Calculated properties

p(2×2) asymmetric-dimer reconstruction of clean Si(100), surface Si atom (bonded to 3 Si, and to Si of the adsorbate; 0.3 Å below the adsorbate-free surface's top heavy atom) beside reacted Si2Cl6 (split into Cl5Si2 (on Si) and Cl (on Si)), at a coverage of 0.85/nm² by HSE06 ΔSCF on r2SCAN+rVV10 geometries (remark: its lab check passed, but had no case like this; other products may be lower) => Si 2p3/2 BE (vs. E_vac of the adsorbate-free surface, one-point calibration to experiment) 104.62 eV, Si 2p3/2 binding energy shift relative to the substrate peak 0.32 eV
a-SiO2 with OH coverage of 4.1 nm⁻², surface Si atom (bonded to H and 3 O; 3.5 Å below the adsorbate-free surface's top heavy atom) beside reacted SiH3(NiPr2) (split into C6H16NSi (on O) and H (on Si)), at a coverage of 0.69/nm² by PBEsol ΔSCF on r2SCAN+rVV10 geometries (remark: its lab check passed, but had no case like this; one small patch, and a learned potential made the glass; the surface is metastable, as it has a lower form; other products may be lower) => Si 2p3/2 BE (vs. E_vac of the adsorbate-free surface, one-point calibration to experiment) 108.03 eV, Si 2p3/2 binding energy shift relative to the substrate peak -0.56 eV